Calculated properties

r2SCAN run on Mn at the Mo(110)/Si-terminated 3C-SiC(111) coincidence interface, A = 0.84 nm² per solute, coincidence lattice of 6:5 surface meshes, azimuthal rotation 19.5°, SiC strained by 2.3% and 0.2% (remark: not checked against measurements; an idealized interface, with no sites tried inside the SiC) finished: ΔE_seg for the most stable segregation site, bulk Mo substitutional reference (negative = attractive) = -0.39 eV
harmonic transition-state theory on rev-vdW-DF2 run on surface reaction Ta(C2H5)F4_ads + H_ads → TaF4_ads + C2H6_ads on Al-terminated Al3Ta(110) (remark: this method missed its lab check on barriers) finished: log₁₀(k_−1/s⁻¹), reverse step, per site with θ = 1 for each reacting adsorbate, T = 300 °C = 1.8
transition-state theory on rev-vdW-DF2//r2SCAN+rVV10 run on bare W(110) surface, reaction acetone → C3H5O* + H* (by C-H scission), 1.13 nm² periodic slab, gas held at 10 Pa (remark: this method missed its lab check on sticking probabilities; the adsorbed molecule has a nearly broken bond) finished: activation energy for reaction out of the adsorbed state from the Arrhenius equation at 250 °C = 0.37 eV, log10 k_fwd (k_fwd in s⁻¹, adsorbed reactant) at 250 °C = 9.6
r2SCAN run on polar orthorhombic (Pca21) ZrO2 with Al on 6.25% of the cation sites and compensating vacancies on 1.56% of the O sites, (001) film, -1% biaxial strain, Zr30Al2O63 SQS cell, single domain, axis 1 = long axis, axis 3 ∥ P (fluorite reference) (remark: not checked against measurements) finished: elastic constant C11 = 336 GPa, elastic constant C22 = 386 GPa, elastic constant C33 = 405 GPa, elastic constant C23 = 138 GPa, elastic constant C13 = 102 GPa, elastic constant C12 = 142 GPa